Calculated properties

With DFT-PBEsol, we obtain for orthorhombic IrSbTe in Pca21 a volume per atom of 22 Å^3/atom.